First-principles data

## SiH₃SiH₂SiH₂ on Co/Si-terminated CoSi(100) with 3.4 preadsorbed CH₂CHCH₂ per nm², cell cross-section 1.17 nm^2
rev-vdW-DF2 results
remark: this method missed its lab check on clean surfaces; the layer rearranges into a higher form than its reference, and a lower one may exist
ΔE_form (ref. SiH₄(g) and H₂(g)): -1.25 eV

## Ba-substituted polar orthorhombic Hf₀.₂₅Zr₀.₇₅O₂ with Ba on 3.12% of cation sites and 1.56% of the O sites vacant to compensate it, stress-free, single Zr₂₄Hf₇BaO₆₃ special quasirandom structure, collective polarization reversal through the Pbcm intermediate with oxygen crossing the cation planes
r²SCAN+rVV10 results
remark: not checked against measurements
activation barrier for ferroelectric switching: 132.5 meV per formula unit
ΔE between final and initial polarization states, E_final − E_initial, with dopants kept on their original sites: 0.4 meV per formula unit
c-axis spontaneous polarization, half the polarization change on switching: 63.6 μC cm⁻²

## bare monoclinic ZrO2(-111), recoil ejection of Zr from the surface, kick along the outward normal to the Zr atom, which has 6 Zr-O bonds to the surface and lies 0.90 Å below the highest atom, 1.33 nm² cell at 0 K, one trajectory after a recoil of 18.23 eV, the departing fragment being the kicked atoms with any ligands that hung on them, less any that have broken away
r²SCAN molecular dynamics results
restoring force on the departing fragment at 104.51 fs: 3.00 eV/Å
restoring force on the departing fragment at 140.74 fs: 1.20 eV/Å
restoring force on the departing fragment at 179.33 fs: -0.04 eV/Å
restoring force on the departing fragment at 222.34 fs: 0.93 eV/Å

## Ta_2 on clean rutile TiO₂(110), lowest-energy geometry found, no chemical reaction with the support
rev-vdW-DF2 results
remark: the same calculation in r2SCAN+rVV10 missed its lab check; rests on an intact structure that is metastable against reacting with the surface; depends on the slab's thickness
formation energy per metal atom (reference: bulk metal): 1.77 eV
binding energy per atom relative to free atoms (positive = bound): 6.49 eV

## an O vacancy with added 2 H near the interface of amorphous La2O3 on amorphous HfO2, 0.5 Å into the amorphous HfO2 from interface 1
HSE06 results
remark: one site in one model
net spin magnetic moment in charge state -1: 1 μ_B
peak single-atom spin from Hirshfeld population analysis, on La, in the -1 charge state: 0.22 μ_B

## amorphous indium gallium zinc oxide with an atomic ratio of In:Ga:Zn = 1:3:6, Zn atom (bonded to 4 O at 1.92 to 2.04 Å), no defects, quench #6
r2SCAN results
remark: such values missed their lab check; a learned potential made the glass
C_Q (e²qQ/h) of ⁶⁷Zn: 27.6 MHz
electric-field-gradient (EFG) asymmetry η: 0.53

## amorphous-phase InGaZnO₄, O atom (bonded to 1 In, 2 Ga and 1 Zn; to 1 In, 1 Ga and 2 Zn without the defect; 3.99 Å from the defect) at an O vacancy (charge +2; the missing O was bonded to 1 In and 2 Zn; nearest metals Zn at 2.0 Å, In at 2.2 Å, Zn at 2.4 Å, Ga at 2.7 Å and Ga at 2.7 Å)
r2SCAN results
remark: such values missed their lab check; a learned potential made the glass
nuclear quadrupole coupling constant C_Q of ¹⁷O: 2.03 MHz
electric-field-gradient (EFG) asymmetry η: 0.89

## Cu adatom on Os(0001)
r²SCAN+rVV10 results
adatom–Os bond length (shortest) at the most stable site: 2.50 Å
Δz from the clean surface's topmost atom, at the most stable binding site: 1.91 Å
q_Bader at the most stable adsorption site: 0.15 e
adatom spin moment magnitude (Hirshfeld) at the preferred adsorption site: 0.00 μ_B
relative energy of the hcp site with respect to the fcc site: -0.053 eV

## amorphous-phase Ga₂O₃, Ga atom (bonded to 5 O; to 4 O without the defect; 2.50 Å from the defect) at an O vacancy (charge +2; the missing O was bonded to 3 Ga; nearest metals Ga at 2.2 Å, Ga at 2.5 Å, Ga at 2.5 Å, Ga at 3.0 Å and Ga at 3.6 Å)
r2SCAN results
remark: not checked against measurements; a learned potential made the glass; without the cell's charged background, about 0.2 eV higher per unit of positive charge; with the core hole its sign may differ
initial-state gallium 1s core-electron binding energy minus its mean value in the film without defects: 0.28 eV
ΔEB(Ga 1s, initial state) with respect to the same site in the defect-free cell: 0.40 eV

## normal Si–Si bond plus one extra F atom near the interface of SiO₂ with Si₀.₇₅Ge₀.₂₅(001) pseudomorphically strained to Si, 1.6 Å deep in Si₀.₇₅Ge₀.₂₅, measured from interface 1
TASK results
remark: one site in one model; shallow levels aren't counted; its depth differs with its charge
preferred charge state in the p-type limit (Fermi level at the Si₀.₇₅Ge₀.₂₅ VBM): 1 e
thermodynamically stable charge state at EF = E_CBM in Si₀.₇₅Ge₀.₂₅: -1 e

## Ta at the Σ3 (111)[1-10] symmetric tilt grain boundary (coherent twin) in fcc Ir, substituting for Ir, 5.21 solute atoms per nm²
r2SCAN results
minimum Ta-Ir internuclear distance: 2.72 Å
q_Bader(Ta solute): 1.75 e
expansion normal to the boundary relative to the clean boundary: 0.06 Å

## polar orthorhombic (Pca21) ZrO2 with Sc on 6.25% of the cation sites and V on 6.25% of the cation sites, stress-free, one quasi-random Zr28Sc2V2O64 cell, uniform polarization reversal with the polar and spacer layers swapping roles
HSE06 on r²SCAN+rVV10 geometries results
remark: not checked against measurements
activation barrier for ferroelectric switching: 14.5 meV per formula unit

## CdTe, vacant cadmium site, spin state with total moment 1 μB for defect charge -1 and 0 μB for defect charge -2
DD-r²SCAN results
remark: one charge is never the lowest (negative U); such barriers missed their lab check, and real ones can be far lower
classical electron capture barrier at charge -1 from the configuration coordinate diagram: 0.53 eV

## BAs in F-43m, Cd on B's site at the B core of the 30° Shockley partial, Burgers vector 1/6⟨112⟩, line along ⟨110⟩, glide plane (111), core structure: glide set, with its core atoms paired along the line, one defect per 13.5 Å of line
r2SCAN results
remark: not checked against measurements
bulk defect level (0/-1) above Ev: 0.16 eV

## the reactant complex of the gas-phase ligand exchange MoO2F2 + SiH(CH3)3 → MoH(O)2F + SiF(CH3)3, singlet
ωB97X-D3(BJ) results
distance between the Si and F atoms that become bonded in the reaction: 3.17 Å
MBO(Si–F) for the bond formed during the reaction: 0.00

## TiSi2 in Cmcm, Pt migration by the vacancy mechanism, on Si's site, paired with a vacancy of Si, axes a < c < b, rich limits set by the pure elements or spontaneous vacancies, ignoring other compounds
optB86b-vdW on r²SCAN geometries results
remark: the same calculation in r2SCAN missed its lab check; diffusion in real samples may be far faster
activation energy for diffusion including vacancy formation in the titanium-rich limit: 1.44 eV
activation energy for diffusion including vacancy formation in the silicon-rich limit: 2.29 eV

## 2H-MoSe₂ (space group P63/mmc) doped with 2.0×10²¹ cm⁻³ tellurium occupying 6.25% of the selenium sites, bulk layered host at its undoped r2SCAN+rVV10 lattice constants, regularly spaced neutral dopants, without spin-orbit effects
r²SCAN on r²SCAN+rVV10 geometries results
remark: not checked against measurements
conduction band velocity renormalization v/v_undoped at the nominal Fermi level for one electron per dopant (corrected for Brillouin-zone folding): 1.01
unfolded conduction-band spectral weight at the Fermi level expected for one electron per dopant: 97 %
relative Te weight in conduction-band states at the one-electron-per-dopant filling level: 1.9 %
host CB weight on the substitution site before doping (at EF for one electron per dopant): 1.0 %

## GaN, cadmium-on-gallium substitution neighboring a germanium-on-gallium substitution, charge +1, spin 1/2, about C1 symmetry, nucleus: Ga with 4 N at 1.93 to 1.97 Å, 5.16 Å from the atom with the most spin
HSE06 results
remark: the isotropic part lacks core polarization
Fermi contact term for ⁶⁹Ga: -18.6 MHz
b(⁶⁹Ga) (axial hf term, A∥ = a + 2b): 2.52 MHz

## alpha-quartz O₂Si in P3₂21, no. 154, zirconium-on-silicon substitution neighboring a zirconium-on-silicon substitution, total spin moment of 0 μB in the 0 charge state and 1 μB in the -1 charge state, with a metastable structure in the 0 charge state
r²SCAN + one-dimensional multiphonon theory with HSE06 coupling results
remark: the same atoms are lower as another defect; the pair isn't bound at some charges; from an extrapolated curve; such values missed their lab check badly, and real capture can be far faster
direct non-radiative multiphonon capture cross-section for electrons at 300 K, defect initially in charge state 0: 6e-17 cm²

## a shorted capacitor of wurtzite AlN (0001) between Pt(111) electrodes, 8 cation planes thick, fcc Pt strained to fit the film, abrupt single-domain model, with 1 N added for each outermost cation at its top interface, polarized away from the top interface, planes counted from the interface that the polarization points away from
r²SCAN+rVV10 results
remark: not checked against measurements; an electrode reconstructed
plane-resolved DOS at E = EF in cation plane no. 1: 0.00036 per eV per cation
plane-resolved DOS at E = EF in cation plane no. 2: 0.00016 per eV per cation
plane-resolved DOS at E = EF in cation plane no. 3: 1.8e-05 per eV per cation
plane-resolved DOS at E = EF in cation plane no. 4: 2.3e-05 per eV per cation
plane-resolved DOS at E = EF in cation plane no. 5: 0.00010 per eV per cation
plane-resolved DOS at E = EF in cation plane no. 6: 0.00056 per eV per cation

## Ta in Im-3m, Ge migration by the vacancy mechanism, path: the lowest for long-range travel, on Ta's site, paired with a vacancy of Ta
RPBE results
migration energy: 0.82 eV

## vitreous CaMgSi₂O₆, reaction Ca-O + NH3 → Ca-NH2 + H-O of one molecule with one Ca-O bond, minimum from a search over such bonds
r²SCAN+rVV10 results
remark: this method missed its lab check on reaction energies; a learned potential made the glass; the search is unsure in glasses with a metal; the attacked bond doesn't fully break
ΔE_rxn (vs. free molecule + empty glass, negative = favourable): 0.41 eV

## O on As's site near the interface of Al2O3 on As-terminated In0.5Ga0.5As(001), 4.4 Å into the In0.5Ga0.5As from interface 1, the upper As-terminated (001) face of In0.5Ga0.5As against Al2O3, at a site bonded to 2 Ga + 2 In
HSE06 results
remark: one site in one model; includes a wider rearrangement of the stack; this method missed its lab check; includes rebonding
ΔQ (+1/-1): 16.6 amu^½ Å

## Ru(chd)(CO)3 adsorbed on Ru(10-15) precovered with 1.2 chd per nm², 1.69 nm² cell, chd: 1,3-cyclohexadiene
r²SCAN+rVV10//rev-vdW-DF2 results
remark: the same calculation in rev-vdW-DF2 missed its lab check on clean surfaces; an adsorbed state may be short-lived
adsorption energy E_ads (negative = bound): -4.47 eV

## Bi solute at the Σ9 (111)/(-1-15)[1-10] asymmetric tilt GB in fcc Cu, one solute per 1.00 nm² of boundary area
RPBE results
remark: the same calculation in r2SCAN missed its lab check
minimum segregation energy over all sites, relative to a substitutional site in bulk Cu (negative if bound): -0.87 eV

## Ga/Lu co-doped zinc-blende AlN (4.17% Ga and 4.17% Lu, as fractions of cation sites), zero stress, one Al₄₄Ga₂Lu₂N₄₈ special quasirandom structure (SQS)
r²SCAN+rVV10 results
remark: not checked against measurements
energy difference from the wurtzite phase, E − E_wurtzite: 50.6 meV per formula unit

## amorphous gallium-zinc oxide (1:1 Ga:Zn), Ga atom (with a share of the trapped electrons; neighbours O at 1.87, 1.92 and 2.12 Å; nearest metal Ga at 2.59 Å; 4.32 Å from the defect) at interstitial H (charge -1; as a hydroxyl; nearest metals Zn at 2.2 Å, Zn at 2.4 Å, Ga at 2.5 Å, Ga at 3.0 Å and Ga at 3.0 Å)
r2SCAN results
remark: not checked against measurements; a learned potential made the glass; metals trap two of the electrons; includes a lasting rearrangement of the glass; without the cell's charged background, about 0.2 eV higher per unit of positive charge; with the core hole its sign may differ
initial-state gallium 1s core-electron binding energy minus its mean value in the film without defects: 0.53 eV
ΔEB(Ga 1s, initial state) with respect to the same site in the defect-free cell: 0.17 eV

## MoOCl₃(ads) → MoOCl₂(ads) + Cl(ads) on Mo(110) at a B precoverage of 23.2 nm⁻², cell cross-section 1.12 nm^2
rev-vdW-DF2 results
remark: this method missed its lab check on clean surfaces' barriers
transition-state energy relative to the adsorbed reactant: 0.25 eV
transition-state energy referenced to the vapour-phase reactant: -3.15 eV
coverage-induced shift of the transition-state energy from its clean-surface value, both relative to the gas phase: 2.01 eV

## α-Al₂O₃, magnesium-on-aluminum substitution neighboring a magnesium-on-aluminum substitution, q = -1, S = 1/2, approximately C1 symmetry
HSE06 results
total spin population on the Al atoms: -0.01 electrons
total spin population on the Mg atoms: 0.00 electrons
total spin population on the O atoms: 1.01 electrons

## Cu substituting for Al at the Σ7 (321)[-111] symmetric tilt grain boundary in CsCl-type RuAl, one solute atom per 1.00 nm²
RPBE results
remark: not checked against measurements
minimum segregation energy over all sites, relative to a substitutional site in bulk RuAl (negative if bound): -0.41 eV

## reactant complex (RC) of the protolysis Rh(CH₃O)₂Cl(g) + CH₃OH(g) → Rh(CH₃O)₃(g) + HCl(g), singlet state
ωB97M-V//ωB97X-D3(BJ) results
remark: not checked against measurements
relative enthalpy ΔH at 298 K (isolated reactants taken as zero): -67.5 kJ/mol

## amorphous Si₃N₄ surface bearing 4.3 F nm⁻² and 4.3 NH nm⁻², N atom (bonded to 2 H and C, and to Si of the surface; donating an H bond to N) of intact adsorbed aniline, coverage = 0.86/nm2
r²SCAN on r²SCAN+rVV10 geometries results
remark: one small patch, and a learned potential made the glass; the surface is metastable, as it has a lower form
net Bader charge of the nitrogen atom in the ground state: -1.37 e
q_Bader(N) with the core hole (hole charge included): -1.31 e
adsorbate Bader electron gain in the core-hole state (overstates charge transfer): 0.18